Simulation summary

r2SCAN gives trigonal strontium zinc phosphide SrZn2P2 (space group P-3m1, #164) a hole mass in the heaviest direction of 0.72 mₑ, a holes' distance to the next band at their edge of 0.00 eV, an electrons' least distance to the next band, among the states near their edge of 1.71 eV, a holes' least distance to the next band, among the states near their edge of 0.00 eV, a distance from the electrons' edge to the other spin's of 0.00 eV and a distance from the holes' edge to the other spin's of 0.00 eV.

r2SCAN predicts that Bi2Al4O9 (space group Pbam) has a hole mass in the heaviest direction of 5.29 mₑ, a holes' distance to the next band at their edge of 0.28 eV, an electrons' least distance to the next band, among the states near their edge of 0.86 eV, a holes' least distance to the next band, among the states near their edge of 0.06 eV, a distance from the electrons' edge to the other spin's of 0.00 eV and a distance from the holes' edge to the other spin's of 0.00 eV.

r2SCAN predicts that orthorhombic rhenium aluminum silicide ReAlSi (space group Ibam, #72) has a hole mass in the heaviest direction of 8.73 mₑ, a density-of-states mass of the holes of 0.66 mₑ, a holes' distance to the next band at their edge of 0.85 eV, a holes' least distance to the next band, among the states near their edge of 0.75 eV, a contrast between the electrons' and the holes' directions of 26.5 and a mean mass of the heavier carrier of 0.54 mₑ.

r2SCAN predicts that cubic calcium niobium oxide Ca2Nb2O7 (space group Fd-3m, #227) has a hole mass in the heaviest direction of 2.78 mₑ, a holes' distance to the next band at their edge of 0.00 eV, an electrons' least distance to the next band, among the states near their edge of 0.00 eV, a holes' least distance to the next band, among the states near their edge of 0.00 eV, a distance from the electrons' edge to the other spin's of 0.00 eV and a distance from the holes' edge to the other spin's of 0.00 eV.

r2SCAN+rVV10 gives monoclinic indium gallium selenide InGa2Se3 (space group Cm, #8) a hole mass in the heaviest direction of 1.68 mₑ, a holes' distance to the next band at their edge of 1.26 eV, an electrons' least distance to the next band, among the states near their edge of 0.74 eV, a holes' least distance to the next band, among the states near their edge of 1.16 eV and a mean mass of the heavier carrier of 0.36 mₑ.

r2SCAN gives hexagonal chromium tantalum nitride Cr4TaN5 (space group P-6m2, #187) a hole mass in the heaviest direction of 6.06 mₑ, a holes' distance to the next band at their edge of 1.06 eV, an electrons' least distance to the next band, among the states near their edge of 0.01 eV and a holes' least distance to the next band, among the states near their edge of 0.85 eV.

r2SCAN predicts that cubic LiS2Sb (space group Fd-3m, #227) has a hole mass in the heaviest direction of 1.18 mₑ, a density-of-states mass of the holes of 7.21 mₑ, a holes' distance to the next band at their edge of 0.59 eV, a holes' least distance to the next band, among the states near their edge of 0.04 eV and a greatest mass of either carrier in any direction of 1.18 mₑ.

r2SCAN gives tetragonal BCuGeO4 (space group I-4, #82) a hole mass in the heaviest direction of 11.02 mₑ, a holes' distance to the next band at their edge of 0.57 eV, a least vertical distance from the electrons' band to the next, near its edge of 3.90 eV and a holes' least distance to the next band, among the states near their edge of 0.41 eV.